Calculated properties

| Formula | System | Method | Mean length of its Cl-Ru bonds to the surface (before the kick) [Å] | Initial Bader charge of the Cl recoil atom [e] | Average net atomic charge (Bader) per Ru atom bonded to it before the recoil is applied [e] |
|---|---|---|---|---|---|
| surface obtained by adding 5.3 Cl atoms per nm² to bare Ru(0001) | recoil ejection of Cl from the surface, kick along the outward normal to the Cl atom, which has 3 Cl-Ru bonds to the surface and is outermost, 0.76 nm² cell at 0 K | r²SCAN | 2.49 | -0.46 | 0.11 |